DFT results

amorphous InGaZnO4 of low density (5.24 g/cm³), Ga atom (bonded to 4 O at 1.81 to 1.91 Å), defect-free, quenched sample 5
functional: HSE06 on r2SCAN geometries
remark: such values missed their lab check; a learned potential made the glass
quadrupole interaction constant C_Q of the ⁷¹Ga nucleus: 18.9 MHz

amorphous indium-gallium oxide (1:1 In:Ga), Ga atom (bonded to 5 O; to 4 O without the defect; 2.78 Å from the defect) at an O vacancy (charge +2; the missing O was bonded to 2 In and 1 Ga; nearest metals In at 2.2 Å, In at 2.4 Å, Ga at 2.8 Å, Ga at 3.1 Å and Ga at 3.4 Å)
functional: LAK on r2SCAN geometries
remark: such values missed their lab check; a learned potential made the glass; includes a lasting rearrangement of the glass; the sign means little, as η is near 1
quadrupole interaction constant C_Q of the ⁷¹Ga nucleus: -20.5 MHz